Computed values

formula	space group	method	second-order elastic constant C13 [GPa]	second-order elastic constant C33 [GPa]	second-order elastic constant C44 [GPa]
SnSi5C6	P3m1	GFN1-xTB (tight binding)	82.41	425.4	96.84